With HSE, we obtain for La2Be2O5 (space group C2/c) a computed VBM–CBM gap of 5.75 eV. Calculations on Lu2(CN2)3 (lutetium carbodiimide) (space group No. 167) with r²SCAN yield an electronic contribution to the dielectric constant from r2SCAN of 3.58. With r²SCAN, we obtain for NdFeCoSi2 (space group I-4m2) a cell volume per atom of 15.6 Å³/atom. Calculations on DyGa3 (space group No. 166) with r²SCAN yield a phonon-limited electrical resistivity at 300 K in the lowest-resistivity direction of 23.09 μΩ-cm.